DFT results

O3(ads) on bare α-phase Al2O3(0001), 0.73 intact molecules per nm²
functional: r²SCAN+rVV10
shortest bond from adsorbate O to surface Al: 1.90 Å
largest Δd(O-O) on adsorption: 0.102 Å